DFT results

BiSbSeTe2 (space group R-3m)
functional: rVV10
ΔEf: -0.24 eV per atom

AlGaSc2 (space group Pmma)
functional: HSE06
remark: doubtful: it includes the strain energy of another functional's geometry
ΔEf: -0.56 eV per atom

MgRbAsBr6 (space group P312)
functional: PBEsol
ΔEf: -1.23 eV per atom

Si7C (space group Cm)
functional: rVV10
remark: doubtful: it includes the strain energy of another functional's geometry
ΔEf: 0.21 eV per atom

Mo2WTiSi8 (space group P4/mmm)
functional: HSE06
ΔEf: -0.47 eV per atom

LiNaS (space group P4/nmm)
functional: RPA@r²SCAN
ΔEf: -1.50 eV per atom

ZnCd3Sc2Mg2 (space group P-4m2)
functional: LDA
ΔEf: -0.35 eV per atom

BaNiLiGa (space group R3m)
functional: PET-OMat-S (machine-learned potential)
ΔEf: -0.24 eV per atom

AlInCaS4 (space group Cmcm)
functional: r2SCAN
ΔEf: -1.43 eV per atom

ScSbO4 (space group P2/c)
functional: SevenNet-l3i5+D3(BJ) (machine-learned potential)
ΔEf: -2.43 eV per atom

PbZn3Se2Te2 (space group Pm)
functional: r²SCAN+SOC
remark: doubtful: it includes the strain energy of another functional's geometry
ΔEf: -0.54 eV per atom

Ti2ZrTaN4 (space group Pmm2)
functional: SevenNet-l3i5 (machine-learned potential)
ΔEf: -1.52 eV per atom

Mn4CdMgTe6 (space group P3m1)
functional: r2SCAN
remark: not the ground state
ΔEf: -0.64 eV per atom

Pt2RhZn (space group Pmm2)
functional: rSCAN
remark: doubtful: it includes the strain energy of another functional's geometry
ΔEf: -0.23 eV per atom

La2Au (space group Fm-3m)
functional: LDA
ΔEf: -0.36 eV per atom

Sc2Sn2S5 (space group P-3m1)
functional: SOGGA
remark: doubtful: it includes the strain energy of another functional's geometry
ΔEf: -1.18 eV per atom

Au2Rb3CsHCl (space group Pm)
functional: PET-OMat-S (machine-learned potential)
ΔEf: -0.69 eV per atom

Al5InP4Sb2 (space group P3m1)
functional: PBEsol+D3(BJ)
remark: doubtful: it includes the strain energy of another functional's geometry
ΔEf: -0.23 eV per atom

Mg3SrO4 (space group Cmmm)
functional: vdW-DF-cx
remark: doubtful: it includes the strain energy of another functional's geometry
ΔEf: -2.80 eV per atom

TiZrHfN3 (space group P3m1)
functional: LDA
remark: doubtful: it includes the strain energy of another functional's geometry
ΔEf: -2.15 eV per atom

AgSc2Cd (space group P4/mmm)
functional: LDA
ΔEf: -0.34 eV per atom

Ag4SnSb (space group P4mm)
functional: LDA
ΔEf: 0.01 eV per atom

In3Zr3Mg2 (space group C222)
functional: r²SCAN+SOC
remark: doubtful: it includes the strain energy of another functional's geometry
ΔEf: -0.15 eV per atom

CsKLi2Se2 (space group P4mm)
functional: MACE-MPA-0 (machine-learned potential)
ΔEf: -1.19 eV per atom